- C34H20F4O2 in P-1, triclinic, under an applied pressure of 4.5 GPa: HSE06+D3(BJ) theoretical bandgap energy 1.51 eV
- PdNi2AsTe in P21/m, monoclinic: r2SCAN formation enthalpy -0.30 eV/atom
- Co2PtNiSi4 in Amm2, orthorhombic: PET-OMat-S (machine-learned potential) bulk modulus B_0 189 GPa
- hexagonal WO3 in P6/mmm: AM05 (remark: doubtful) orientationally averaged effective hole mass (harmonic average) 1.804 m_e
- ordered MoS0.5Te1.5 in P3m1, trigonal: PBEsol+DMFT highest long-lived on-site d-electron moment in the paramagnetic (PM) phase 0.078 μB, maximum instantaneous local moment of a d shell 1.786 μB, quasiparticle mass enhancement 1.120
- CdS in R3m, +1.5% uniaxial strain along [1-100]: Stillinger-Weber (force field) strain energy 1.779 meV per atom, σ (uniaxial, tension positive) 1.539 GPa
- ordered W0.5Mo0.5O3, two-dimensional crystal, +2% equibiaxial in-plane strain: LDA (remark: doubtful) ionisation energy 9.14 eV
- MnPdNiGa in I-4m2, tetragonal, under biaxial strain of -1% in the (001) plane: PBEsol D(E) averaged from about 0.2 eV below to about 0.2 eV above E_F 0.315 states/eV per atom, average v_F 5.321 10⁵ m/s, spin polarisation near the Fermi level 12.11 %, largest local spin magnetic moment μ_spin 3.438 μB, MAE per atom (> 0 for easy axis) -0.101 meV per atom, MAE per unit volume (positive for easy-axis anisotropy) -1.264 MJ/m³